DFT results

dissociation of adsorbed RuOF into adsorbed RuO and F on I-precovered Ru(0001) (5.9 I atoms per nm²), supercell area of 1.02 nm² | harmonic transition-state theory on r2SCAN+rVV10//rev-vdW-DF2 (remark: the same calculation in rev-vdW-DF2 missed its lab check on clean surfaces' barriers; the barrier may be too low, as DFT didn't follow the whole path) | log10 of the forward rate constant in s⁻¹ at 200 °C: 4.1 | log10 of the forward rate constant in s⁻¹ at 300 °C: 5.5 | log10 of the forward rate constant in s⁻¹ at 400 °C: 6.4 | log10 of the site-normalized backward rate constant in s⁻¹ at unit coverages, 300 °C: 1.9
amorphous In-Ga oxide (In:Ga = 2:1), In atom (bonded to 4 O and 1 H; to 5 O without the defect; 1.92 Å from the defect) at interstitial H (charge -1; as H on metal; nearest metals In at 1.9 Å, In at 1.9 Å, In at 2.8 Å, In at 3.0 Å and In at 3.3 Å) | DFT-r2SCAN (remark: not checked against measurements; a learned potential made the glass; usually not the lowest form at this charge; includes a lasting rearrangement of the glass; without the cell's charged background, about 0.2 eV higher per unit of positive charge; with the core hole its sign may differ) | initial-state In 1s core-level shift (CLS) from the mean In binding energy in the defect-free film: 0.40 eV | initial-state In 1s core-level shift (CLS) from the same atom's binding energy in the pristine structure: 0.06 eV
Ge(100)-(2×1), with one H on each dimer atom, etch step (*Ge)GeF3 + HF(g) + HF(g) → *GeH + GeF4(g) + HF(g) (HF breaking the last Ge-Ge back bond, with a second HF as the proton's relay; once the site has reacted with 2 HF), 1.28 nm² cell | HSE06-D3(BJ)//r2SCAN+rVV10 with a ωB97M-V cluster correction (remark: r2SCAN+rVV10 missed its lab check on barriers; a barrierless path may exist; other bonds change too; the products lie above the transition state; the saddle covers only part of the step) | activation energy from the adsorbed state: 1.91 eV | relative TS energy (separated reactants = 0): 1.20 eV
AlRu [Pm-3m, No. 221], off-center B on Ru's site | LAK + defect scattering theory (remark: not checked against measurements) | residual resistivity increase per at.% of defects, dilute limit: 9.82 μΩ cm per at.%